Compound; Symmetry; System; measured; Functional; Result
Heusler GaNi2Ta(110) slab; -; film 10.4 angstroms in thickness; -; hybrid DFT (HSE06); average DOS within approximately ±0.2 eV of the Fermi level 0.354 states/eV per atom
CmAs; -; (001) film, with a thickness of about 12 Å; -; PBEsol+U; "average DOS within approximately ±0.2 eV of the Fermi level 0.173 states/eV per atom; spin polarisation near the Fermi level 33.00 %; highest spin magnetic moment among all atomic sites 6.745 μB"
rhombohedral Zn2Au4LaMg(10-10) slab; No. 166; film 3.9 angstroms in thickness; -; hybrid DFT (HSE06); average DOS within approximately ±0.2 eV of the Fermi level 0.379 states/eV per atom
GeSi3C; R-3m; (11-20) surface, 7.2 Å film; -; HISS; average DOS within approximately ±0.2 eV of the Fermi level 0.143 states/eV per atom
tetragonal Pt3Co; No. 123; -; Pt3Co (L1_2 ordered, Pm-3m): ordered moment 1.64 μB (for Co, bulk, chemically ordered, polarized neutron scattering); WC; "average DOS within approximately ±0.2 eV of the Fermi level 1.143 states/eV per atom; average Fermi velocity 3.779 10⁵ m/s; spin polarisation near the Fermi level -19.35 %; highest spin magnetic moment among all atomic sites 2.009 μB"
rhombohedral SnSb3; No. 166; -; -; hybrid DFT (HSE06); average DOS within approximately ±0.2 eV of the Fermi level 0.255 states/eV per atom
Ni2Pt; -; (010) film, with a thickness of about 11 Å; -; DFT (LDA); "average DOS within approximately ±0.2 eV of the Fermi level 1.639 states/eV per atom; spin polarisation near the Fermi level -60.93 %; highest spin magnetic moment among all atomic sites 0.730 μB"
cubic InZnPd2(110) slab; No. 225; film 6.7 angstroms in thickness; -; hybrid DFT (HSE06); average DOS within approximately ±0.2 eV of the Fermi level 0.344 states/eV per atom
hexagonal AlIrTh; No. 189; -; -; MS0; average DOS within approximately ±0.2 eV of the Fermi level 0.565 states/eV per atom
tetragonal InZnY2(110) slab; No. 123; film 12.7 angstroms in thickness; -; LDA (VWN); average DOS within approximately ±0.2 eV of the Fermi level 1.012 states/eV per atom
Pd5SnTe2; I4/mmm; sheet, 2 layers; -; r²SCAN+D3(BJ)-ATM+SOC; average DOS within approximately ±0.2 eV of the Fermi level 0.414 states/eV per atom
monoclinic MoTi4HfN6(100) slab; No. 12; film 4.5 angstroms in thickness; -; hybrid DFT (HSE06); average DOS within approximately ±0.2 eV of the Fermi level 0.300 states/eV per atom